Simulation summary

r2SCAN meta-GGA run on Y3Mg3RhPdCu (P-6) finished: ε″ (interband, 3 eV) = 11, ε″ (interband, 5 eV) = 4.8
r2SCAN+U run on Cr5O2(PO4)2 (No. 2) finished: average Bader charge of Cr = 1.46 e, average Bader charge of P = 3.87 e, average Bader charge of O = -1.51 e